## Ti2Co3Cu3 (Fmmm)
MACE-MPA-0 (machine-learned potential) results
bulk modulus: 174 GPa

## CaZrO₃ (calcium zirconate) (R3c), (112̄0)-oriented surface, 5.6 Å film
HSE06 results
electron affinity: 1.73 eV

## MgLa2PtO6 (P21/c), (010) surface, 5.6 Å film
GGA-PBEsol results
calculated smallest direct gap: 0.425 eV

## BaPt₂InSn (P2₁/m), (0 1 0)-oriented surface, 9.3 Å film
SCAN+rVV10 results
remark: doubtful: it includes the strain energy of another functional's geometry
surface energy: 0.97 J/m²